Within LDA, IrCuK2H6 [P-3m1] is found to have a Hill-averaged shear modulus G_H of 14.37 GPa, an E_Hill of 37.31 GPa, a single-crystal elastic constant C11 of 46.60 GPa, a single-crystal elastic constant C12 of 15.45 GPa and a single-crystal elastic constant C13 of 0.73 GPa.
Experiment gives PuAs (Fm-3m) an ordered moment of 0.58 μB (for Pu). rocksalt PuAs was studied in LDA, where its density of states within about 0.4 eV of the Fermi energy equals 3.158 states/eV per atom, its near-E_F spin polarization equals 95.83 % and its largest on-site spin moment equals 4.597 μB.
The (001) surface of SnF3 [Fm-3m] (8.7 Å film) was studied in HSE, where its electron affinity χ equals 3.72 eV.
Within HSE, HfTiMoNi [P4mm] (remark: doubtful: it includes the strain energy of another functional's geometry) is found to have a formation enthalpy of -0.21 eV atom⁻¹.
Within r²SCAN, a neutral O-site vacancy (V_{O}) (site 4 of 8) in HfGa2Cd3O8 [Cm] (28-atom simulation cell, with respect to the elemental phases) is found to have a ΔE_f of 2.56 eV.
Within r²SCAN, a neutral Ti vacancy (site 1 of 2) in ScTi2VO6 [R3] (40-atom cell) is found to have an average outward relaxation of the first-neighbor shell around the defect of 0.219 Å and a largest host-atom relaxation distance of 0.400 Å.
Within HSE, the (100) surface of YFeB [P4/nmm] (3.5 Å film) (remark: doubtful: it includes the strain energy of another functional's geometry) is found to have a surface energy γ of 1.97 J/m2.
Sr incorporated on the Ba sublattice (Sr_{Ba}) in GaZnBa [P63/mmc] (1 out of 8) was studied in HSE, where its density of states within about 0.4 eV of the Fermi energy equals 0.710 states/eV per atom.
Within PET-OMAD-S (machine-learned potential), BiAu3Ca2 [P6/mmm] is found to have a Hill-averaged shear modulus G_H of 19.61 GPa, an E_Hill of 53.02 GPa, a single-crystal elastic constant C11 of 122.2 GPa, a single-crystal elastic constant C12 of 93.31 GPa, a single-crystal elastic constant C13 of 31.81 GPa and a single-crystal elastic constant C33 of 57.60 GPa.
Within r2SCAN+rVV10, the (11-20) surface of SrNiAl2 [R3m] (8.4 Å film) (remark: doubtful) is found to have a density of states within about 0.2 eV of the Fermi energy of 0.539 states/eV per atom.
Rh6MnTa [P4/mmm] was studied in AM05, where its magnetic moment per atom equals 0.37 μB/atom.
the CoMnCrSi(110) surface [F-43m] (t_film = 4.0 Å) was studied in GGA-PBEsol (remark: doubtful), where its magnetic moment per atom equals 0.26 μB/atom.
Cl substituting for Te (site 6 of 7) in CdZn6Te7 [R3m] (14.3% Cl) was studied in r²SCAN, where its calculated largest spacing between adjacent energy levels near the Fermi level equals 0.521 eV and its calculated E_gap (HOMO-LUMO) equals 0.000 eV.
Within LDA, Br incorporated on the S sublattice (Br_{S}) (site 1 of 2) in HgSnS2 [P3m1] (1 out of 18) (remark: doubtful: it includes the strain energy of another functional's geometry) is found to have a substitution energy of -0.09 eV.
Within GGA-PBEsol, Zn4NiCo11C2 [I4mm] is found to have a formation enthalpy of -0.01 eV atom⁻¹.
Te incorporated on the S sublattice (Te_{S}) in Ag3SbS2Se2 [C2] (1 out of 8) was studied in r2SCANh, where its calculated E_gap (HOMO-LUMO) equals 0.732 eV.
Within optB88-vdW, Co incorporated on the Cr sublattice (Co_{Cr}) in InAu6Cr [P4/mmm] (1 out of 4) (remark: not the ground state) is found to have a density of states within about 0.4 eV of the Fermi energy of 0.483 states/eV per atom, a near-E_F spin polarization of -16.77 %, a M_tot per cell of 14.1 μB and a largest on-site spin moment of 3.774 μB.
the AgPt2Sc4(10-11) surface [R-3m] (t_film = 3.9 Å) was studied in GGA-PBEsol, where its mean nearest-neighbour (NN) spacing equals 2.617 Å, its separation of the film's two opposite outermost atomic planes equals 3.189 Å and its shortest interatomic distance equals 2.559 Å.
Within SevenNet-0+D3(BJ) (machine-learned potential), CdMgI4 [P2/m] is found to have a formation enthalpy of -1.14 eV atom⁻¹.
Within LDA, the (11-20) surface plane of pilsenite (Bi4Te3) (t_film = 4.5 Å) is found to have an electron work function of 4.23 eV.
A sheet of HgCa2I4 [R-3m] (2-layer stack) was studied in r²SCAN, where its electron affinity χ equals 2.77 eV.
Within TASK, a neutral Zr-site vacancy (V_{Zr}) in ZrSnCl6 [R-3] (32-atom supercell) is found to have a largest on-site spin moment of 0.301 μB.
Within MACE-MPA-0 (machine-learned potential), Al2Zn4Ca [I4/mmm] is found to have a single-crystal elastic constant C44 of 17.66 GPa, a ν_VRH of 0.359, a longitudinal sound speed in the polycrystalline material of 3.971 km s⁻¹, a S-wave velocity of the polycrystalline material of 1.862 km s⁻¹ and an elastic Debye temperature θ_D of 240.3 K.
the full-Heusler AlAu2Sc(110) surface (t_film = 9.2 Å) was studied in r2SCAN+D3(BJ), where its surface energy γ equals 1.52 J/m2.